Simulation summary

Pt2Cu3Al2 (R3m, rhombohedral) was studied in PET-OMAD-S (machine-learned potential), where its shear modulus (VRH average) equals 62.36 GPa, its E_VRH equals 165.6 GPa, its elastic constant C11 equals 246.1 GPa, its elastic constant C12 equals 124.5 GPa, its elastic constant C13 equals 98.43 GPa and its elastic constant C33 equals 306.5 GPa.
Within DFT-PBEsol, Ni3Se2 (Cmcm) is found to have an electronic DOS in a window of about ±0.2 eV centered on the Fermi energy of 0.790 states/eV per atom.
Within DFT-r2SCAN, Ta3TiV2Pt2 (I4mm, tetragonal) is found to have an electronic DOS in a window of about ±0.2 eV centered on the Fermi energy of 0.827 states/eV per atom.
MoWN4 (P-6m2, hexagonal) was studied in vdW-DF-C09, where its computed bandgap equals 1.02 eV.